formula  symmetry  system  functional  remark  result
LaAgHf2O6  P4/mmm  -  MACE-MPA-0 (machine-learned potential)  -  polycrystalline shear modulus in the Voigt-Reuss-Hill approximation 75.83 GPa; E_VRH 199.6 GPa; elastic stiffness c11 309.5 GPa; elastic stiffness c12 88.75 GPa; elastic stiffness c13 127.8 GPa; elastic stiffness c33 328.9 GPa
ordered In1.5Ga0.5O3  R3  under biaxial strain of -1.6% in the (0001) plane  MACE-MPA-0 (machine-learned potential)  -  strain energy per atom 6.352 meV/atom; half-trace of the in-plane stress tensor (compression negative) -5.220 GPa
As4Se4BrClI2  -  sheet, +0.75% uniaxial strain along a shortest lattice vector  PBE  doubtful: the k-points may have missed a band edge, or a crossing of bands  effective mass of electrons 0.43 mₑ
rhombohedral BaTiO3  R3m  +3% biaxial strain in the (0001) plane  PBE  -  strain component in the direction normal to (0001) -0.556 %
AuCrO2  C2/m  -  PET-OMat-S (machine-learned potential)  doubtful: it relaxed to a cell whose proportions differ from the given one's by over 8%  incompressibility 152 GPa
Pd6Ge2Si  P-6  under biaxial strain of +0.5% in the (0001) plane  MACE-MPA-0 (machine-learned potential)  -  volume 15.2 Å^3/atom
Hf2WMo3N6  P3m1  at 6 GPa  WC  -  density of states within about 0.4 eV of the Fermi energy 0.393 states/eV per atom
PbCdTe2  Imma  -  PET-MAD-S 1.6 (machine-learned potential)  -  ω_max(Γ) of the simulation cell 125.2 cm-1; energy relative to the ordered R-3m structure 17.42 meV/atom
CoIr  P4/nmm  P4/nmm order with 50% unlike pairs  PW91  -  net magnetization 0.69 μB per atom
Cu3Au-type TiPt3  -  -  PBE  doubtful  density of states within about 0.2 eV of the Fermi energy 0.374 states/eV per atom
MoSe2  -  two-dimensional crystal, +2.4% in-plane uniaxial strain perpendicular to the shortest lattice vector, other dimensions fixed  PET-OMat-S (machine-learned potential)  -  strain energy per atom 5.215 meV/atom; uniaxial membrane stress (negative in compression) 2.187 N/m
CaLuAl4Ge4  P2/m  -  PW91  -  density of states within about 0.2 eV of the Fermi energy 0.203 states/eV per atom
W2SeTe3  P3m1  +3.6% biaxial strain in the (0001) plane  rVV10  -  volume 26.6 Å^3/atom
CdO  -  two-dimensional crystal  PBE  -  ω_max(Γ) of the simulation cell 422.0 cm-1
Zr4TaC5  I4/mmm  uniaxial strain ∥ [100]: +0.8%  PBE  -  density of states within about 0.2 eV of the Fermi energy 0.199 states/eV per atom
Co3NiC2  Pm  -  PBEsol  -  unit cell dimension a 4.292 Å; length of lattice vector b 2.842 Å; cell parameter along the c axis 4.375 Å; ρ 8.076 g/cc; average distance from each atom to its closest neighbor 1.869 Å; conventional unit cell angle β 91.06 degrees